{"compound": "SrHfO3", "space_group": "Pnma", "method": "DFT-HSE06", "cell volume per atom [Å^3/atom]": 13.7}
{"compound": "Fe3Pd8", "space_group": "C2/m", "method": "DFT-r2SCAN", "cell volume per atom [Å^3/atom]": 14.3}